According to optB86b-vdW, SnSSe (Se/Sn/S, bottom to top) atop monolayer PtSe2, AbC CaB stacking (sites labeled bottom to top, uppercase for anions and lowercase for cations, strained to the same lattice parameter) (remark: not checked against measurements; sensitive to the choice of valence shells) has an E_rel (reference: AbC AbC stacking) of 101.49 meV per unit cell and an interlayer separation measured between the facing planes of atoms of 3.700 Å.
According to r2SCAN+rVV10, a bilayer of ZrSSe (Se-Zr-S from the bottom) on ZrSSe (S-Zr-Se from the bottom) with its upper layer shifted 5/6 of the cell's long diagonal from AbC CaB stacking (stacking written bottom to top (capitals = anions), AbC AbC at 1/3) (remark: not checked against measurements) has an E_rel (reference: AbC AbC stacking) of 58.02 meV per unit cell and an interlayer separation measured between the facing planes of atoms of 3.489 Å.